Compound; Space group; System; Theory; n_BSE(589 nm)
Ba2CdB2O6; C2/m; +1% uniaxial strain along [010]; G0W0+BSE; 1.875
Pb2GaNbO6; I4/m; -; HSE06+BSE; 2.732